First-principles data

[HSE06@PBE] tetragonal lutetium orthoaluminate [I4/mcm, tetragonal]: calculated bandgap energy = 5.89 eV
[PET-MAD-S 1.6 (machine-learned potential)] CdSeMoO6, sheet, -1.5% biaxial strain in its plane: total energy per atom referenced to zero strain = 2.820 meV atom⁻¹, mean normal membrane stress (tension positive) = -2.086 N/m
[MACE-MPA-0 (machine-learned potential)] In2CTe [R3m], -1% biaxial strain in the (0001) plane (remark: without LO-TO splitting): highest Γ-point phonon frequency = 454 cm-1
[TPSS] hexagonal iron monogermanide, non-spin-polarized (remark: doubtful): density of states within about 0.4 eV of the Fermi energy = 1.531 states/eV per atom
[DFT-PBEsol] tetragonal AgRbO [I4/mmm, tetragonal] (remark: doubtful): directionally averaged hole effective mass (harmonic mean) = 3.697 m0
[PET-OMAD-S (machine-learned potential)] tetragonal Ge2SiN4 [I-42d, tetragonal], -0.75% biaxial strain parallel to (100): total energy per atom referenced to zero strain = 1.115 meV atom⁻¹, mean in-plane stress σ∥ (positive = tensile) = -2.135 GPa
[DFT-r2SCAN] orthorhombic germanium(II) sulfide [Pnma, orthorhombic]: calculated bandgap energy = 1.23 eV [observed: band gap = 1.8 eV (orthorhombic)]
[DFT-r2SCAN] orthorhombic Ti3CaBa2O9 [Cmm2, orthorhombic] (remark: doubtful): directionally averaged hole effective mass (harmonic mean) = 1.267 m0
[DFT-PBEsol] tetragonal SnRuSr2O6 [I4/m, tetragonal], +4.5% [110] uniaxial strain, lateral dimensions fixed: density of states within about 0.2 eV of the Fermi energy = 0.431 states/eV per atom, spin polarisation of the electronic states near the Fermi level = -99.07 %, largest local spin magnetic moment μ_spin = 1.393 μB, total energy per atom referenced to zero strain = 18.12 meV atom⁻¹, uniaxial stress (tension positive) = 10.04 GPa
[DFT-PBE] cubic ordered GaP0.5As0.5 [F-43m, cubic]: formation enthalpy = -0.39 eV/atom
[Tersoff (force field)] rhombohedral ordered Ge0.3Si0.7 [R3m, rhombohedral], +1% biaxial strain parallel to (0001): total energy per atom referenced to zero strain = 2.656 meV atom⁻¹, mean in-plane stress σ∥ (positive = tensile) = 2.010 GPa
[rigid-ion Morse (force field)] SnGeO4 [P-421m]: average volume per atom = 10.6 Å³/atom
[r²SCAN+rVV10] hexagonal boron nitride, -0.75% biaxial strain parallel to (0001): calculated bandgap energy = 4.18 eV [observed: unstrained BN (hexagonal (α-BN), P63/mmc): band gap = 6.0 eV (approximate)]
[RPBE] orthorhombic ordered NiGe0.5Si0.5 [Pmc2_1, orthorhombic], uniaxial [100] strain of -1.2% (remark: doubtful: it includes the strain energy of another functional's geometry): total energy per atom referenced to zero strain = 1.622 meV atom⁻¹
[DFT (LDA)] Al3PAs2 [Imm2]: longitudinal wave speed cL in a polycrystal = 6.403 km s⁻¹, transverse acoustic velocity vT in polycrystalline form = 3.580 km s⁻¹, Debye temperature derived from elastic moduli = 425.6 K
[DFT-PBE] rhombohedral AlGa2LuO6 [R3, rhombohedral], ordered R3 structure with 54% unlike-atom pairs: average volume per atom = 10.6 Å³/atom
[GFN1-xTB (tight binding)] monoclinic MoTiS3 [P2_1/m, monoclinic], -1.5% biaxial strain parallel to (001) (remark: doubtful: it relaxed to a cell whose proportions differ from the given one's by over 8%): average volume per atom = 18.0 Å³/atom
[DFT-PBE] TaNb2W4Al [P4/mmm]: density of states within about 0.2 eV of the Fermi energy = 0.867 states/eV per atom, Voigt–Reuss–Hill shear modulus = 72.87 GPa, Hill-averaged Young's modulus = 196.9 GPa, C11 = 328.6 GPa, C12 = 149.0 GPa, C13 = 182.9 GPa
[PBE0@PBE] rhombohedral tricalcium tungstate [R-3, rhombohedral]: calculated minimum vertical band gap = 5.942 eV
[DFT (LDA)] ZnSiS3, free-standing 2D crystal, at the lattice parameters of CdSiS3: total density of states (TDOS) at EF = 0.225 states/eV per atom
[DFT-PBEsol] hexagonal Al3C2Si [P6_3/mmc, hexagonal]: formation enthalpy = 0.13 eV/atom
[DFT-PBE] cubic Cu3MgO4 [P-43m, cubic], under an applied pressure of 8 GPa: largest local spin magnetic moment μ_spin = 0.517 μB
[DFT-PBEsol] cubic palladium monosilicide [P2_13, cubic] (remark: without LO-TO splitting): highest Γ-point phonon frequency = 280 cm-1
[HSEsol] ordered GaSbS1.5Te1.5, free-standing 2D crystal: calculated bandgap energy = 1.04 eV